First-principles data

- Mg2GaSbN4 (Pmn21): DFT-HSE06 HSE06 BTE lattice thermal conductivity κ_L in the best-conducting direction at 300 K 76.90 W/mK
- LaCa₄Te₅ (I4/m, No. 87): DFT-r2SCAN D_calc 4.75 g/cc, decomposition energy ΔE_d (compound minus competing phases) 33 meV per atom, energy of cohesion 4.24 eV per atom, density of states at the Fermi level 0.31 per eV per atom